Simulation summary

LAK on r2SCAN geometries predicts that an H atom (neighbours Zn at 1.80 Å (which has 3 O), In at 1.87 Å (4 O); nearest O at 2.79 and 2.91 Å) at an O vacancy holding one H (charge 0; as H on metal; the missing O was bonded to 2 In and 1 Zn; nearest metals Zn at 1.9 Å, In at 2.2 Å, In at 2.2 Å, In at 3.2 Å and Zn at 3.2 Å) in amorphous InGaZnO4 of low density (5.53 g/cm³) (remark: a learned potential made the glass; it may ionize in a larger cell; this form is never the stable one in HSE06) has an atomic s spin population ρs in the PAW sphere of 0.010 electrons.